Calculated properties

crystal & symmetry & method & result \\
\hline
Y2RuO6 & P2_1/c, monoclinic & r2SCAN & separation of the two highest valence bands in the VBM spin channel 0.00 eV \\
TlCoCl3 & Pbca, orthorhombic & r²SCAN+U & separation of the two highest valence bands in the VBM spin channel 0.00 eV \\
RbLaPuCl6 & P-31c & r²SCAN+rVV10 & separation of the two highest valence bands in the VBM spin channel 0.00 eV \\
Cu(O2)(SeO3) & P2_12_12_1, orthorhombic & r2SCAN & separation of the two highest valence bands in the VBM spin channel 0.00 eV \\
Ni2SiO4 olivine & - & r²SCAN+U & separation of the two highest valence bands in the VBM spin channel 0.00 eV \\
Ag3MnF7 & Cm, monoclinic & r²SCAN+U & separation of the two highest valence bands in the VBM spin channel 0.11 eV \\
MgMnInCl5 & C2/c, monoclinic & r²SCAN+U+rVV10 & separation of the two highest valence bands in the VBM spin channel 0.10 eV \\
Sr3MgRu2O9 & P-3m1 & r2SCAN & separation of the two highest valence bands in the VBM spin channel 0.03 eV \\
Co2O(AsO4) & Pnnm, orthorhombic & r²SCAN+U & separation of the two highest valence bands in the VBM spin channel 0.22 eV \\
BiGaV2S6 & P21/m & r²SCAN+rVV10 & separation of the two highest valence bands in the VBM spin channel 0.25 eV \\
C12H8CuI2N2O4 & P2_1/c, monoclinic & r²SCAN+rVV10 & separation of the two highest valence bands in the VBM spin channel 0.38 eV \\
Cs3La2CeTe6 & C2/m, monoclinic & r²SCAN+rVV10 & separation of the two highest valence bands in the VBM spin channel 0.83 eV; energy spacing ΔE between the α- and β-spin valence-band tops 0.79 eV \\
MgFeF4 & Cmmm & r²SCAN+U & separation of the two highest valence bands in the VBM spin channel 2.01 eV \\
Cu3Co(OH)6Cl2 & P2_1, monoclinic & r²SCAN+U & separation of the two highest valence bands in the VBM spin channel 0.02 eV \\
NiPO4 & Pna2_1, orthorhombic & r²SCAN+U & separation of the two highest valence bands in the VBM spin channel 0.00 eV \\
Ba2CaCu2ZnO6 & P4/mmm, tetragonal & r2SCAN & separation of the two highest valence bands in the VBM spin channel 0.00 eV \\
Na2YMnO4 & C2/c & r²SCAN+U & separation of the two highest valence bands in the VBM spin channel 0.00 eV \\
Rb4NaCu3F12 & I4/mmm & r2SCAN & separation of the two highest valence bands in the VBM spin channel 0.00 eV \\
Rb2KMoO4 & C2, monoclinic & r²SCAN+U & separation of the two highest valence bands in the VBM spin channel 2.80 eV \\
GdWO4Cl & C2/m, monoclinic & r2SCAN & separation of the two highest valence bands in the VBM spin channel 0.21 eV \\
HgNiCl5 & C2/c, monoclinic & r²SCAN+U+rVV10 & separation of the two highest valence bands in the VBM spin channel 0.02 eV \\
NaPu2Br6 & R3 & r²SCAN+rVV10 & separation of the two highest valence bands in the VBM spin channel 0.27 eV \\
ZnReF6 & R-3, rhombohedral & r2SCAN & separation of the two highest valence bands in the VBM spin channel 0.01 eV \\
NiMn3Cl8 & C222, orthorhombic & r²SCAN+U & separation of the two highest valence bands in the VBM spin channel 0.00 eV \\